{"formula": "amorphous Si3N4 (4.3 NH2/nm², 4.3 NH/nm²) after the reaction Mo(cht)(CO)3 → Mo(cht)(CO)2* + CO", "case": "H2 adsorbed, 1.16 nm² cell", "xc": "transition-state theory on r2SCAN+rVV10", "remark": "not checked against measurements; one patch of a glass that a learned potential made; the slab has a lower form", "log10 of the rate constant for non-dissociative desorption in s⁻¹ at 450 °C": 13.1}
{"formula": "amorphous HfO2 with 6.7×10¹⁴ OH/cm²", "case": "full inhibitor layer of diethyl disulfide (bound by Et2S2 → Et2S2*), 1.19 nm² cell, 0.8 molecules per nm²", "xc": "transition-state theory on ωB97M-V//r2SCAN+rVV10", "remark": "r2SCAN+rVV10 missed its lab check on layers' densities and losses; one more molecule would fit; one patch of a glass that a learned potential made; this layer may not form", "log10 of the rate constant for non-dissociative desorption in s⁻¹ at 150 °C": 2.7, "log10 of the rate constant for non-dissociative desorption in s⁻¹ at 250 °C": 5.5, "log10 of the rate constant for non-dissociative desorption in s⁻¹ at 350 °C": 7.4, "log10 of the rate constant for non-dissociative desorption in s⁻¹ at 450 °C": 8.7}